Computed values

Task: estimate the r²SCAN result for rhombohedral Mg₇S₂Se₂Te₃ (space group R3m) ((112̄0) in-plane biaxial strain of -2.25%).
Answer: energy relative to the unstrained structure 6.932 meV atom⁻¹ and direction-averaged in-plane stress σ_ip (positive for tension) -1.716 GPa

Q: What does rev-vdW-DF2 give for orthorhombic HIrS₂ (space group Pmn2₁)?
A: The volume per atom is 16.0 Å³/atom.

Task: estimate the r²SCAN result for orthorhombic lead chloride (+0.75% [010]/[100] shear strain).
Answer: wavenumber of the lowest-lying optical phonon at the Brillouin zone centre (negative if imaginary) 24.58 cm^-1, average high-frequency dielectric constant 4.554 and direction-averaged n(0) 2.134
In the lab, unstrained PbCl2 (Pnma) shows an electronic permittivity of 4.5 (square of refractive index). In the lab, unstrained PbCl2 (cotunnite, Pnma) shows a refractive index of 2.217 (at 589 nm).

Q: What does r²SCAN+D3(BJ) give for C6H14AgN4O12 (space group P-1)?
A: The formation energy from the elements is -0.82 eV per atom.

Q: What does PBEsol give for rhombohedral Sc₄RhCo₂Hg (space group R3̄m) ((0001) in-plane biaxial strain of +2.4%)?
A: The volume per atom is 17.1 Å³/atom.

Q: What does r²SCAN give for hexagonal LuZr₈ (space group P6/mmm)?
A: The computed band gap E_g is 0.00 eV.

Q: What does PET-OMat-S (machine-learned potential) give for Mg2PN3 (space group Cmce)?
A: The formation energy from the elements is -0.82 eV per atom.

Task: estimate the r²SCAN result for In4NPAs2 (space group P3m1) (at 4 GPa).
Answer: volume per atom 23.1 Å³/atom